DFT results

formula  symmetry  system  method  remark  result
Si3C  P-4m2  P substituting for Si (next to 4 Si), under +1.2% of biaxial strain in the (001) plane, 16.7% P  LDA  -  D(E) averaged from about 0.4 eV below to about 0.4 eV above EF 0.229 states/eV per atom
rock-salt InN  Fm-3m  neutral In vacancy, 32-atom cell  r²SCAN  doubtful  D(E) averaged from about 0.4 eV below to about 0.4 eV above EF 0.383 states/eV per atom
Si4Ge3C  P-43m  -  GGA-PBEsol  -  D(E) averaged from about 0.4 eV below to about 0.4 eV above EF 0.111 states/eV per atom; E_mix (ref. SiC and SiGe, both F-43m) 259.6 meV atom⁻¹
NaZnSb  P4/nmm  -  LDA  -  D(E) averaged from about 0.4 eV below to about 0.4 eV above EF 0.122 states/eV per atom
Hf2TiCN2  P3m1  -  GGA-PBE  -  D(E) averaged from about 0.4 eV below to about 0.4 eV above EF 0.289 states/eV per atom
HfZrTiN3  P3m1  Bi(Ti) defect, 1 out of 4  GGA-PBEsol  -  D(E) averaged from about 0.4 eV below to about 0.4 eV above EF 0.354 states/eV per atom
AuAg  R-3m  Zn(Au) defect, 12.5% Zn doping  GGA-PBE  -  D(E) averaged from about 0.4 eV below to about 0.4 eV above EF 0.302 states/eV per atom
4H-niobium diselenide  -  neutral V(Se) defect (site 1 of 4), 36-atom supercell  LDA  doubtful  D(E) averaged from about 0.4 eV below to about 0.4 eV above EF 0.683 states/eV per atom
Co3NiSi8  I4/mmm  neutral Si(Co) defect (site 2 of 2), 24-atom supercell  r²SCAN  -  D(E) averaged from about 0.4 eV below to about 0.4 eV above EF 0.241 states/eV per atom
TiTa2NbC4  Cmmm  -  WC  -  D(E) averaged from about 0.4 eV below to about 0.4 eV above EF 0.313 states/eV per atom
NiAl7  P-1  neutral V(Al) defect (next to 11 Al and 1 Ni), 32-atom supercell  GGA-PBEsol  -  D(E) averaged from about 0.4 eV below to about 0.4 eV above EF 0.421 states/eV per atom
MgCu2-type SrAl2  -  -  r²SCAN  -  D(E) averaged from about 0.4 eV below to about 0.4 eV above EF 0.466 states/eV per atom
RhSi  P21/c  -  RPBE  -  D(E) averaged from about 0.4 eV below to about 0.4 eV above EF 0.155 states/eV per atom
ordered W0.75Mo0.25Si2  Immm  -  r²SCAN  -  D(E) averaged from about 0.4 eV below to about 0.4 eV above EF 0.101 states/eV per atom
AgCuSn  I4/mmm  Zn(Sn) defect, 25% Zn doping  r²SCAN  -  D(E) averaged from about 0.4 eV below to about 0.4 eV above EF 0.334 states/eV per atom
Hf3As2  C2/m  -  GGA-PBEsol  -  D(E) averaged from about 0.4 eV below to about 0.4 eV above EF 0.574 states/eV per atom
NiSn4  Ccce  -  GGA-PBEsol  -  D(E) averaged from about 0.4 eV below to about 0.4 eV above EF 0.411 states/eV per atom
Sr3CdIrO6  R-3c  -  GGA-PBEsol  doubtful  D(E) averaged from about 0.4 eV below to about 0.4 eV above EF 0.343 states/eV per atom; spin polarization near the Fermi level -42.24 %
antiperovskite La3AlC  -  -  BLYP  -  D(E) averaged from about 0.4 eV below to about 0.4 eV above EF 0.762 states/eV per atom
RuPtO4  Cmmm  Cl(O) defect (next to 1 Pt and 2 Ru), 1 out of 16  GGA-PBE  -  D(E) averaged from about 0.4 eV below to about 0.4 eV above EF 0.566 states/eV per atom
Ru2ZnSi  P4/mmm  Fe(Ru) defect, 25% Fe doping  PW91  -  D(E) averaged from about 0.4 eV below to about 0.4 eV above EF 0.762 states/eV per atom; spin polarization near the Fermi level -40.44 %; net μ_spin per cell 1.764 μB; maximum site-projected spin moment 1.384 μB
NbSi2 (niobium disilicide)  P3112  Zr(Nb) defect, 1 out of 9  LDA  -  D(E) averaged from about 0.4 eV below to about 0.4 eV above EF 0.303 states/eV per atom
CuAl6  C2/m  neutral V(Al) defect (next to 10 Al and 2 Cu), 28-atom supercell  LDA  -  D(E) averaged from about 0.4 eV below to about 0.4 eV above EF 0.382 states/eV per atom
Be3Cu  C2/m  -  LAK  -  D(E) averaged from about 0.4 eV below to about 0.4 eV above EF 0.148 states/eV per atom
TaNbMoP3  R3  Te(P) defect, 1 out of 12  revPBE  -  D(E) averaged from about 0.4 eV below to about 0.4 eV above EF 0.420 states/eV per atom
monoclinic barium bismuthate  C2/m  -  revTPSS  -  D(E) averaged from about 0.4 eV below to about 0.4 eV above EF 0.049 states/eV per atom
InGaBAs3  P3m1  neutral In-on-Ga antisite, 24-atom cell  GGA-PBE  -  D(E) averaged from about 0.4 eV below to about 0.4 eV above EF 0.072 states/eV per atom
NbMoS4  R3m  neutral S(i) defect, 24-atom supercell  PBE+D3(BJ)  -  D(E) averaged from about 0.4 eV below to about 0.4 eV above EF 0.207 states/eV per atom
ordered Sn1.5Ge0.5C  P3m1  N(C) defect (site 2 of 2), 25% N doping  GGA-PBEsol  -  D(E) averaged from about 0.4 eV below to about 0.4 eV above EF 0.253 states/eV per atom
Sr5Sb2PO12  P-1  -  GGA-PBEsol  -  D(E) averaged from about 0.4 eV below to about 0.4 eV above EF 0.094 states/eV per atom
cementite-type Pd3P  -  -  GGA-PBEsol  -  D(E) averaged from about 0.4 eV below to about 0.4 eV above EF 0.378 states/eV per atom
PdSe (palladium(II) selenide)  P42/m  Bi(Pd) defect (site 2 of 3), 1 out of 16  GGA-PBEsol  doubtful: the average over energy may be far from the value at the Fermi level itself, and can even change the other way  D(E) averaged from about 0.4 eV below to about 0.4 eV above EF 0.267 states/eV per atom